Relaxed structures from a DFT study of interstitial Si inside the layer in free-standing monolayer 2H-MoSe2

They can include metastable forms and reference structures, such as a clean host or a free molecule. Learned potentials proposed many of the starting structures, and made any amorphous part.

A slab (Mo36Se72Si, charge -2), relaxed in rev-vdW-DF2:
109
Lattice="19.8217 0 0 -9.9108 17.1661 0 0 0 19" pbc="T T F"
Se -1.661 5.03 7.736
Se -8.121 16.084 7.738
Se 4.777 16.088 7.735
Se 6.617 1.907 7.83
Se 9.922 1.905 7.826
Se 13.236 1.878 7.832
Se -0.014 2.186 7.792
Se 4.962 4.776 7.832
Se 8.272 4.764 7.831
Se 11.591 4.754 7.836
Se 1.674 4.885 7.774
Se 6.615 7.623 7.825
Se 9.923 7.617 7.829
Se 13.228 7.622 7.83
Se -3.313 7.729 7.807
Se 0.015 7.718 7.826
Se 3.313 7.658 7.823
Se -4.949 10.506 7.818
Se -1.653 10.53 7.816
Se 1.638 10.505 7.814
Se 4.942 10.47 7.82
Se 8.255 10.471 7.834
Se 11.577 10.473 7.827
Se -6.563 13.315 7.815
Se -0.021 13.348 7.814
Se 3.241 13.298 7.821
Se 6.547 13.296 7.818
Se 9.913 13.312 7.833
Se -3.292 13.352 7.82
Se -4.868 16.186 7.777
Se -1.641 16.206 7.819
Se 1.6 16.189 7.823
Se 16.623 1.827 7.916
Se 3.305 1.916 7.852
Se 14.921 4.762 7.852
Se 8.156 16.1 7.859
Si 1.004 0.214 9.499
Mo 18.514 0.797 9.501
Mo 11.579 2.839 9.5
Mo 14.88 2.826 9.5
Mo 4.975 2.87 9.5
Mo 8.273 2.855 9.5
Mo 1.679 3.07 9.5
Mo -1.633 3.313 9.5
Mo 6.617 5.726 9.5
Mo 9.93 5.712 9.5
Mo 13.246 5.717 9.5
Mo 0.023 5.826 9.5
Mo 3.305 5.766 9.5
Mo -3.265 5.871 9.5
Mo -4.956 8.619 9.5
Mo 1.666 8.632 9.5
Mo 4.961 8.582 9.5
Mo 8.265 8.565 9.5
Mo 11.576 8.57 9.5
Mo -1.661 8.653 9.5
Mo -6.58 11.432 9.5
Mo 3.28 11.414 9.5
Mo 6.573 11.411 9.5
Mo 9.923 11.412 9.5
Mo -3.299 11.458 9.5
Mo -0.007 11.461 9.5
Mo 4.862 14.245 9.5
Mo 8.214 14.157 9.5
Mo 11.611 14.19 9.499
Mo -4.921 14.308 9.499
Mo -1.65 14.302 9.5
Mo 1.608 14.282 9.5
Mo 6.292 16.894 9.5
Mo -6.432 17.081 9.499
Mo 3.251 17.102 9.5
Mo -3.272 17.153 9.5
Mo -0.014 17.162 9.5
Se 16.622 1.827 11.085
Se 3.305 1.916 11.147
Se 14.921 4.762 11.148
Se 8.155 16.1 11.142
Se 6.617 1.907 11.169
Se 9.922 1.905 11.173
Se 13.236 1.878 11.168
Se -0.014 2.187 11.208
Se 4.962 4.776 11.167
Se 8.272 4.764 11.168
Se 11.591 4.754 11.163
Se 1.674 4.885 11.225
Se 6.615 7.623 11.174
Se 9.923 7.617 11.17
Se 13.228 7.622 11.17
Se -3.314 7.729 11.193
Se 0.015 7.718 11.173
Se 3.313 7.658 11.176
Se -4.949 10.506 11.181
Se -1.653 10.53 11.184
Se 1.638 10.505 11.186
Se 4.942 10.47 11.18
Se 8.255 10.471 11.165
Se 11.577 10.473 11.172
Se -6.563 13.315 11.184
Se -0.022 13.348 11.185
Se 3.241 13.298 11.179
Se 6.547 13.296 11.182
Se 9.913 13.312 11.166
Se -3.292 13.352 11.179
Se -4.868 16.186 11.222
Se -1.642 16.206 11.181
Se 1.6 16.189 11.177
Se -1.661 5.031 11.264
Se -8.122 16.085 11.261
Se 4.777 16.087 11.265
